compound  symmetry  case  method  result
In3Al2P5  I-4m2  -  r2SCAN+D4  hole mass (harmonic mean over directions) 0.275 m_e
Pd₄NbHf  Pmmm  cell parameters taken from TaNbPd₄  LDA  density of states within about 0.2 eV of the Fermi level 0.627 states/eV per atom